Calculated properties

Task: estimate the GGA-PBEsol result for the band of the skeletal bend at CH bonded to two C and Hf (mixed with the bend of CH bonded to two C and Hf; skeletal bend at Hf bonded to 10 C, Cl and O; the higher in wavenumber of 2 such; 4 modes per cell) at the reacting site before the step O-Hf(C5H5)2Cl* + H2O → O-Hf(C5H5)2(OH)* + HCl (earlier: HfCp2Cl2 binds at O-H and loses Cl as HCl) on α-cristobalite SiO$_{2}$(101) surface with 4.9 single silanol groups per nm² (supercell cross-section 1.6 nm²) (remark: not checked against measurements).
Answer: out-of-plane IR intensity per cell 1.7 km/mol

Task: estimate the GGA-PBEsol result for the band of the Ge-H stretch of GeH3 bonded to Si (the higher in wavenumber of 2 such; one mode per cell) at the reacting site after the step GeH4(g) → GeH3* + H* (at the two atoms of one dimer (bare Si and bare Sn)) on pristine Si(001)(2×1) (supercell cross-section 2.4 nm²) (remark: not checked against measurements; the product may have lower forms).
Answer: out-of-plane IR intensity per cell 31 km/mol